Simulation summary

With HSE06, we obtain for the (F_i + H_i) complex in wurtzite GaN (charge +1, spin 1/2, about C1 symmetry, nucleus: Ga with 4 N at 1.92 to 1.95 Å, 4.38 Å from the atom with the most spin) (remark: a lower, rearranged state exists; the isotropic part lacks core polarization) a ⁶⁹Ga isotropic hyperfine coupling of 6.83 MHz and a dipolar hyperfine coupling T(⁶⁹Ga) (A∥ = A_iso + 2T) of 2.24 MHz.
Calculations on allyl cation formation by electron impact in the gas phase (e + Zn(C3H5) → C3H5⁺ + Zn + 2e) with B2GP-PLYP-D3(BJ)//ωB97X-D3(BJ) (remark: not checked against measurements) yield a minimum energy thermochemically required for the reaction at 0 K of 8.07 eV.